Q: What does BEEF-vdW give for a (110) slab of PdCuZnAl (thickness ≈ 11 Å, In substituted for the outermost Al)?
A: The WF is 4.65 eV.

Q: What does r2SCAN+D3(BJ)-ATM give for a neutral selenium vacancy in NaAlSe2 in I-42d (32-atom supercell, referenced to the pure elements)?
A: The ΔE_f is 3.27 eV.

Q: What does r2SCAN give for Ti3NiAg2Al15 in Cm?
A: The atomic volume is 15.9 Å3/atom.

Task: estimate the r2SCAN result for a calcium atom occupying a cadmium lattice site in cinnabar CdTe (substitution level 1/12).
Answer: substitution energy -2.32 eV

Q: What does r2SCAN-L give for Al4Te3S in Pm-3m (remark: doubtful: the cell and its end members may not have kept one structure)?
A: The energy relative to the composition-weighted average of AlTe and AlS in their Fm-3m forms is 59.23 meV atom⁻¹.

Task: estimate the HSE06 result for CoPd3PtNi4 in Fmm2 (remark: doubtful: it includes the strain energy of another functional's geometry).
Answer: energy relative to the composition-weighted average of CoPt4Ni4 and CoPd4Ni4 in their I4/mmm forms -4.290 meV atom⁻¹

Task: estimate the SG4 result for the Cs2SrSn2Se4 (010) surface in C2/m (thickness t = 4.2 Å) (remark: doubtful: the cells may differ in a second way, such as a distortion that only some of them made, so their differences needn't come from the stated change).
Answer: calculated min. direct gap 1.287 eV

Task: estimate the r2SCAN result for a neutral aluminum vacancy (site 3 of 4) in NbRu3Co2Al4 in P4mm (40 atoms/cell).
Answer: density of states N(E) averaged over approximately E_F ± 0.4 eV 0.552 states/eV per atom, degree of spin polarisation around E_F 3.04 %, net μ_spin per cell 9.347 Bohr magnetons and largest atomic spin magnetic moment 1.433 Bohr magnetons